DFT results

aluminum titanium hafnium lutetium oxide glass (Ti/(Al+Ti+Hf+Lu) = 0.3, Hf/(Al+Ti+Hf+Lu) = 0.15, Lu/(Al+Ti+Hf+Lu) = 0.08) by DFT (r2SCAN) (remark: a learned potential made the glass) -> static dielectric constant 16.4
glassy CoB (atomic ratio Co:B = 70:30) by DFT (r2SCAN) (remark: a learned potential made the glass) -> density 8.079 g/cm³, mean coordination 12.0, mean bond length 2.349 Å, formation energy -0.00995 eV/atom